When monoclinic La2ScCrO6 in C2/c is calculated with a study of an altermagnet's splitting in HSE06 (with r2SCAN's k-mesh correction) (remark: from a coarse k-mesh), the mean AM spin splitting at the HSE06 level is 0.030 eV. When monoclinic strontium hexahydroxocuprate(II) (Sr2Cu(OH)6) in P21/c is calculated with a study of an altermagnet's splitting in HSE06 (with r2SCAN's k-mesh correction) (remark: from a coarse k-mesh), the mean AM spin splitting at the HSE06 level is 0.020 eV. When monoclinic Cu2Mn2SiTe5 in C2 is calculated with a study of an altermagnet's splitting in HSE06 (with r2SCAN's k-mesh correction), the mean AM spin splitting at the HSE06 level is 0.029 eV. When tetragonal BaSmCuFeO5 in P4mm is calculated with a test of r2SCAN+U's magnetic order (no splitting calculated), the mean AM spin splitting at the HSE06 level is 0.000 eV. When monoclinic MnSO4·H2O in C2/c is calculated with a test of r2SCAN+U's magnetic order (no splitting calculated), the mean AM spin splitting at the HSE06 level is 0.000 eV. When orthorhombic Tl2CuBrF3 in Aea2 is calculated with a test of r2SCAN's magnetic order (no splitting calculated), the mean AM spin splitting at the HSE06 level is 0.000 eV. We ran a test of r2SCAN's magnetic order (no splitting calculated) on Ag2MnSnS4 in Pmn21 and found that its mean AM spin splitting at the HSE06 level is 0.000 eV. When tetragonal CsBa2Cr2F11 in I4/mmm is calculated with a test of r2SCAN+U's magnetic order (no splitting calculated), the mean AM spin splitting at the HSE06 level is 0.000 eV. When Co2Ga2Se2S3 in C2 is calculated with a study of an altermagnet's splitting in HSE06 (with r2SCAN's k-mesh correction), the mean AM spin splitting at the HSE06 level is 0.068 eV. When orthorhombic ferric phosphate (FePO4) in C2221 is calculated with a study of an altermagnet's splitting in HSE06 (with r2SCAN+U's k-mesh correction), the mean AM spin splitting at the HSE06 level is 0.040 eV. We ran a study of an altermagnet's splitting in HSE06 (with r2SCAN's k-mesh correction) on monoclinic CuNiO(SO4) in C2/c (remark: from a coarse k-mesh) and found that its mean AM spin splitting at the HSE06 level is 0.117 eV. We ran a study of an altermagnet's splitting in HSE06 (with r2SCAN's k-mesh correction) on monoclinic vanadium oxydifluoride (VOF2) in Cc and found that its mean AM spin splitting at the HSE06 level is 0.007 eV.